monoclinic Ta4Ge (space group P21/c) by r2SCAN -> enthalpy of formation -0.14 eV per atom
CrSn3P4 (space group P-1) by r2SCAN+rVV10 -> enthalpy of formation -0.12 eV per atom
PtHfTeSe6 (space group P2/m) by r2SCAN+rVV10 -> enthalpy of formation -0.59 eV per atom
CuCdSi3As5 (space group Cc) by r2SCAN+rVV10 -> enthalpy of formation -0.12 eV per atom